Formula & Symmetry & System & Theory & Surface formation energy [J/m²] \\
\hline
L21 Pd$_2$ZrSn(110) & - & - & DFT-r2SCAN & 1.4 \\
YCuC(101) & P4$_2$/mmc, no. 131 & - & DFT-r2SCAN & 1.6 \\
Zr$_4$Te$_3$(101) & C2/m, no. 12 & - & r²SCAN+rVV10 & 0.5 \\
Li$_2$Pt(21$\bar{3}$0) & P6/mmm, no. 191 & - & DFT-r2SCAN & 0.9 \\
Mg3Pd5 & Pbam & (001) surface & DFT-r2SCAN & 1.4 \\
La$_3$Hf$_5$Be$_{12}$(0001) & R$\bar{3}$m, no. 166 & - & DFT-r2SCAN & 0.6 \\
SrPd5 & P6/mmm & (21-31) surface & DFT-r2SCAN & 1.4 \\
Zn$_2$SnS$_4$(100) & I$\bar{4}$2m, no. 121 & - & r²SCAN+rVV10 & 0.6 \\
ThPa$_3$(110) & Pm$\bar{3}$m, no. 221 & - & DFT-PBE & 1.5 \\
BaHg(111) & Pm$\bar{3}$m, no. 221 & - & DFT-PBE & 0.4 \\
Ra$_2$RuH$_6$(10$\bar{1}$0) & P6$_3$mc, no. 186 & - & r²SCAN+rVV10 & 0.8 \\
SrAuPb & F-43m & (100) surface & DFT-r2SCAN & 0.6 \\